DFT results

| Crystal | Symmetry | Functional | Remark | Formation energy from the elements [eV per atom] |
|---|---|---|---|---|
| Zn$_{2}$Mg$_{2}$S$_{3}$Se | P3m1 | DFT-PBEsol | - | -1.07 |
| Al$_{2}$LuYO$_{6}$ | P-3m1 | DFT-PBE | - | -3.30 |
| MgLaAlO4 | I4mm | DFT-PBEsol | - | -2.56 |
| In$_{3}$Au | P6$_{3}$/mmc | DFT-PBE | doubtful: it includes the strain energy of another functional's geometry | 0.00 |